Calculated properties

[DFT (r2SCAN)] NiS6Ti3 [P-31c, No. 163] (remark: metallic, and in good metals electrons carry most of the heat): bulk over shear modulus = 1.33, longitudinal sound speed = 6.01 km/s, transverse sound speed = 3.68 km/s, mean sound speed = 4.06 km/s, Debye temperature = 469 K, minimum lattice thermal conductivity = 1.1 W/(m K)
[r2SCAN+U] CaMoO3 [C2/c, No. 15]: bulk over shear modulus = 2.38, longitudinal sound speed = 7.36 km/s, transverse sound speed = 3.82 km/s, mean sound speed = 4.27 km/s, Debye temperature = 553 K, minimum lattice thermal conductivity = 1.6 W/(m K)
[DFT (r2SCAN)] InRu4Sc3 [R-3m, No. 166] (remark: metallic, and in good metals electrons carry most of the heat): bulk over shear modulus = 2.30, longitudinal sound speed = 5.51 km/s, transverse sound speed = 2.89 km/s, mean sound speed = 3.23 km/s, Debye temperature = 379 K, minimum lattice thermal conductivity = 0.98 W/(m K)
[r2SCAN+rVV10] Ba3OSn [Imma, No. 74]: bulk over shear modulus = 1.58, longitudinal sound speed = 3.72 km/s, transverse sound speed = 2.18 km/s, mean sound speed = 2.41 km/s, Debye temperature = 226 K, minimum lattice thermal conductivity = 0.44 W/(m K)
[DFT (r2SCAN)] O15S2Sb6 [Ccc2, No. 37]: bulk over shear modulus = 1.73, longitudinal sound speed = 3.81 km/s, transverse sound speed = 2.18 km/s, mean sound speed = 2.42 km/s, Debye temperature = 293 K, minimum lattice thermal conductivity = 0.75 W/(m K)
[DFT (r2SCAN)] AlCo2Fe2GaMn2 [P-4m2, No. 115] (remark: metallic, and in good metals electrons carry most of the heat): bulk over shear modulus = 1.29, longitudinal sound speed = 5.92 km/s, transverse sound speed = 3.65 km/s, mean sound speed = 4.03 km/s, Debye temperature = 523 K, minimum lattice thermal conductivity = 1.4 W/(m K)
[DFT (r2SCAN)] MnCoRuGe [F-43m] (remark: metallic, and in good metals electrons carry most of the heat): bulk over shear modulus = 2.14, longitudinal sound speed = 5.84 km/s, transverse sound speed = 3.13 km/s, mean sound speed = 3.50 km/s, Debye temperature = 446 K, minimum lattice thermal conductivity = 1.2 W/(m K)
[DFT (r2SCAN)] AsBe2P3Sn2 [C2, No. 5]: bulk over shear modulus = 1.44, longitudinal sound speed = 5.84 km/s, transverse sound speed = 3.51 km/s, mean sound speed = 3.88 km/s, Debye temperature = 422 K, minimum lattice thermal conductivity = 0.96 W/(m K)
[DFT (r2SCAN)] CPbZr2 [P6_3/mmc, No. 194] (remark: metallic, and in good metals electrons carry most of the heat): bulk over shear modulus = 1.64, longitudinal sound speed = 5.03 km/s, transverse sound speed = 2.92 km/s, mean sound speed = 3.24 km/s, Debye temperature = 364 K, minimum lattice thermal conductivity = 0.86 W/(m K)
[DFT (r2SCAN)] Cu2Mg2Rh [R-3m, No. 166] (remark: metallic, and in good metals electrons carry most of the heat): bulk over shear modulus = 2.94, longitudinal sound speed = 4.79 km/s, transverse sound speed = 2.32 km/s, mean sound speed = 2.60 km/s, Debye temperature = 320 K, minimum lattice thermal conductivity = 0.89 W/(m K)
[r2SCAN+rVV10] Sm(NH2SO3)3·2H2O [P-1]: bulk over shear modulus = 1.72, longitudinal sound speed = 4.36 km/s, transverse sound speed = 2.50 km/s, mean sound speed = 2.77 km/s, Debye temperature = 385 K, minimum lattice thermal conductivity = 1.1 W/(m K)
[DFT (r2SCAN)] LaNi2GaP [P4/nmm] (remark: metallic, and in good metals electrons carry most of the heat): bulk over shear modulus = 2.12, longitudinal sound speed = 5.36 km/s, transverse sound speed = 2.89 km/s, mean sound speed = 3.22 km/s, Debye temperature = 380 K, minimum lattice thermal conductivity = 0.97 W/(m K)